DFT results

Within r2SCAN+rVV10, a surface O atom (bonded to Si, and to Hf of the adsorbate; 0.3 Å below the adsorbate-free surface's top heavy atom) beside the adsorbed product of the step O-Hf(OEt)3* → O-HfH(OEt)2* + MeCH=O (earlier: Hf(OEt)4 monomer binds at O-H and loses OEt as EtOH) on α-cristobalite SiO2(101) with 4.9 single silanols per nm² (coverage 0.61 per nm²) (remark: the product may have lower forms) is found to have a bond distance R(O–Si) of 1.60 Å and an oxygen–hafnium bond distance to the adsorbate of 1.96 Å.

Within r2SCAN+rVV10, a shorted capacitor of polar (Pca21) Hf0.5Zr0.5O2 (111) between Pt(111) electrodes (6 cation planes thick, ordered alloy, fcc Pt strained to fit the film, abrupt single-domain model, polarization counted from cubic fluorite, with 1 O removed for each outermost cation at its top interface, polarized toward the top interface, planes counted from the interface that the polarization points away from) (remark: not checked against measurements; an electrode reconstructed; the film became polar in the plane at an interface) is found to have an out-of-plane polar offset Δz(cation–anion) at cation plane 1 of 0.07 Å, an out-of-plane polar offset Δz(cation–anion) at cation plane 2 of 0.12 Å, an out-of-plane polar offset Δz(cation–anion) at cation plane 3 of 0.12 Å, an out-of-plane polar offset Δz(cation–anion) at cation plane 4 of 0.12 Å and an out-of-plane polar offset Δz(cation–anion) at cation plane 5 of 0.10 Å.

Within optB88-vdW//rev-vdW-DF2, SiH2Cl2 on the Si-terminated (110) surface of Mo3Si precovered with 5.9 I/nm² (supercell area of 1.35 nm²) (remark: the same calculation in rev-vdW-DF2 missed its lab check on clean surfaces; an adsorbed state may be short-lived; it binds differently on the clean surface) is found to have an adsorption energy relative to that on the clean surface (positive = destabilized) of 1.08 eV.

Within r2SCAN meta-GGA, a Zn atom (bonded to 4 O; 3.27 Å from the defect) at an O vacancy (charge 0; the missing O was bonded to 1 In and 2 Zn; nearest metals Zn at 1.6 Å, Zn at 1.6 Å, In at 1.9 Å, Zn at 3.3 Å and Zn at 3.4 Å) in amorphous In-Zn oxide (In:Zn = 1:2) (remark: not checked against measurements; a learned potential made the glass; with the core hole its sign may differ) is found to have an initial-state Zn 1s binding energy relative to the average for zinc in the defect-free film of -0.01 eV and a defect-induced initial-state shift in the Zn 1s binding energy of the same atom of 0.05 eV.

the homogeneous gas reaction in which RuCl2(CO)2 oxidatively adds H2O to afford RuH(OH)Cl2(CO)2 was studied in transition-state theory with Eckart tunneling on r2SCAN-D4//ωB97X-D3(BJ) (remark: the same calculation in ωB97M-V missed its lab check on rates; may be far slower at low pressure; the pair may be trapped as a complex), where its log₁₀ of the second-order rate constant (cm³ molecule⁻¹ s⁻¹) in the infinite-pressure limit at 100 °C equals -29.0, its log₁₀ of the second-order rate constant (cm³ molecule⁻¹ s⁻¹) in the infinite-pressure limit at 200 °C equals -25.7, its log₁₀ of the second-order rate constant (cm³ molecule⁻¹ s⁻¹) in the infinite-pressure limit at 300 °C equals -23.5 and its log₁₀ of the second-order rate constant (cm³ molecule⁻¹ s⁻¹) in the infinite-pressure limit at 400 °C equals -21.9.

The As-H pair (As(B)–H(i)) in cubic BAs [F-43m] (defect charge +1, point group C3v) was studied in HSE06 at r2SCAN's lattice (remark: the cell may be too small), where its H–As bond length at the defect (64-site supercell, single k-point) equals 1.539 Å.

A Ga atom (with a share of the trapped electrons; neighbours O at 1.87, 1.93 and 1.98 Å; nearest metal Ga at 2.47 Å; 1.66 Å from the defect) at an O vacancy holding one H (charge -1; as H on metal; the missing O was bonded to 2 Ga and 2 Zn; nearest metals Ga at 1.1 Å, Ga at 1.7 Å, Zn at 2.3 Å, Zn at 2.4 Å and Zn at 3.5 Å) in a-Ga-Zn-O (cation ratio Ga:Zn = 1:1) was studied in LAK on r2SCAN geometries (remark: such values missed their lab check; a learned potential made the glass; metals trap two of the electrons), where its ⁷¹Ga quadrupole coupling C_Q (eQV_zz/h) equals -22.5 MHz and its quadrupole asymmetry parameter η equals 0.49.

Interstitial Pt in ferroelectric LiTaO3 [R3c] was studied in HSE06 hybrid DFT (remark: a lower state may be missing; a further charge may be stable; this method missed its lab check), where its lowest value of q among the stable charge states equals -2 e.

The reaction OH(surface) + 1/2 F2(g) → F(surface) + 1/2 O2(g) + 1/2 H2(g) on hydroxylated (111) face of MgO with fluorine in place of 3.3 of the original 13.1 bridge-bonded OH groups per square nanometer (0.92 nm² supercell) was studied in rev-vdW-DF2//r2SCAN+rVV10 (remark: not checked against measurements), where its mean energy of reaction for building up this coverage from zero equals -1.17 eV.

A surface Rh atom (bonded to 9 Rh, and to C of the adsorbate; 0.1 Å above the adsorbate-free surface's top heavy atom) beside the adsorbed product of the step Me* → CH2* + H* (earlier: Me is adsorbed alone) on bare Rh(111) (coverage 1.01 per nm²) was studied in r2SCAN ΔSCF on r2SCAN+rVV10 geometries (remark: the product may have lower forms), where its Rh 3d5/2 core-level binding energy (CLBE, Fermi-level reference, aligned to one measured peak) equals 307.11 eV, its Rh 3d5/2 binding energy shift relative to the substrate peak equals -0.11 eV, its initial-state term of ΔE_B(Rh 3d5/2) relative to the substrate line equals -0.27 eV and its ΔBE_final(Rh 3d5/2) vs. substrate peak equals 0.16 eV.

a Si vacancy with added 2 H near the interface of nitrided SiO2 on 4H-SiC(11-20) (distance 2.2 Å from interface 1 into 4H-SiC) was studied in HISS (remark: one site in one model; the same calculation in HSE06 missed its lab check), where its trap energy E_T − E_V for the -1/-2 transition, with E_V of 4H-SiC equals 2.71 eV.

The Mg-N pair (Mg(Zr)–N(O)) in monoclinic ZrO2 (charge +2, at a 3-fold site of O, C1 symmetry, local vibrational mode: the 2nd highest of 2, an asymmetric O-N-O stretch) was studied in RPBE at r2SCAN's lattice (remark: its lab check passed, but had no case like this), where its ω_harm equals 863 cm^-1.

An O atom (neighbours In at 2.11 Å (which has 5 O), In at 2.23 Å (5 O), In at 2.30 Å (6 O), In at 2.31 Å (6 O); 2.41 Å from the defect) at interstitial H (charge -1; as H on metal; nearest metals In at 1.9 Å, In at 2.0 Å, In at 2.8 Å, Zn at 3.0 Å and In at 3.2 Å) in a-In-Zn-O (cation ratio In:Zn = 5:1) was studied in HSE06 on r2SCAN geometries (remark: such values missed their lab check; a learned potential made the glass; usually not the lowest form at this charge; includes a lasting rearrangement of the glass), where its nuclear quadrupole coupling constant C_Q of ¹⁷O equals -4.42 MHz and its quadrupole asymmetry parameter η equals 0.41.

The band of the N-H stretch of NH bonded to two Si (2 modes per cell) on amorphous Si3N4 with 4.3 F and 4.3 NH per nm² (1.2 nm² surface cell) was studied in r2SCAN+rVV10 (remark: such values missed their lab check in r2SCAN+rVV10; one small patch, and a learned potential made the glass), where its intensity-weighted average harmonic wavenumber equals 3576 cm^-1, its anharmonic vibrational frequency in the Morse approximation equals 3418 cm^-1 and its harmonic band position after H → D exchange equals 2618 cm^-1.

an intermediate of the gas-phase oxidative addition RhCp + PH3 → RhH(PH2)Cp (triplet state, old and new bonds both present) was studied in ωB97X-D3(BJ), where its d(P–H) for the bond broken by the reaction equals 1.62 Å, its P-H Mayer bond order (bond broken by the reaction) equals 0.60, its r_Rh–P (bond formed during the reaction) equals 2.27 Å, its Mayer bond index of the Rh-P bond that the reaction creates equals 0.79, its r_Rh–H (bond formed during the reaction) equals 1.70 Å and its Mayer bond index of the Rh-H bond that the reaction creates equals 0.39.

interstitial O near the interface of amorphous Al2O3 on amorphous In3GaZn2O8 (2.9 Å into the amorphous Al2O3 from interface 2, bonded to 2 Al + 1 In at charge +2, bonded to 2 Al + 1 Zn at charge -2, Fermi level at the VBM of amorphous In3GaZn2O8, against O2 molecules) was studied in HSE06 hybrid DFT (remark: one site in one model; includes a wider rearrangement of the stack; the defect moves or rebonds away from this site; its depth differs with its charge; not checked against measurements), where its E_f (q = +2) equals -0.45 eV.